DFT results

Compound & Symmetry & Functional & Result \\
\hline
inverse perovskite Sm3InN & - & linear response in r²SCAN & total EPC strength 0.25 \\
Ca3PbSe4 & No. 47 & phonons at Γ and the response to a field (r²SCAN+rVV10) & static dielectric constant used in AMSET 18.5; effective polar optical phonon energy 24 meV \\